| compound | symmetry | method | maximum PM-phase persistent d-shell moment [Bohr magnetons] | largest equal-time local magnetic moment of any d shell [Bohr magnetons] | m*/m_band |
|---|---|---|---|---|---|
| Hf2Nb2Zn | I4/mmm | PBEsol+DMFT | 0.125 | 1.736 | 1.050 |
| RuIr3 | I4/mmm | PBEsol+DMFT | 0.116 | 1.563 | 1.060 |